Computed values

(100)-oriented SnGe surface (Fmmm, orthorhombic), 8.2 Å film
functional: DFT-PBE
surface energy: 0.43 J/m²

(100)-oriented rutile tungsten(IV) oxide surface, 7.5 Å film
functional: WC
surface energy: 1.94 J/m²